Simulation summary

When hexagonal ZnO (101̄0) with a cubic K (100) overlayer is calculated with r2SCAN+rVV10 with HSE06 band edges (remark: this method failed a lab check: a barrier's change between two metals on one substrate), the φBn is -0.277 eV and the φBp is 2.80 eV.

We ran r2SCAN meta-GGA on barium indium niobate (Fm3̄m) and found that its density ρ is 6.70 g/cm^3, its E_hull (compound itself excluded from the hull) is -61 meV/atom and its cohesion energy is 5.90 eV per atom.

When tetragonal Hf₂Si (211) on a W (110) (Im3̄m) substrate is calculated with r2SCAN+rVV10, the work per unit area to separate the interface into two free surfaces is 5.11 J/m², the smallest cross-interface atomic separation is 2.47 Å and the work function difference (Hf₂Si minus W) is -0.738 eV.

We ran r2SCAN+rVV10 on rhombohedral Bi (011̄2) on a tetragonal PrOBr (001) substrate (remark: this method failed a lab check: work of separation) and found that its work per unit area to separate the interface into two free surfaces is 0.244 J/m².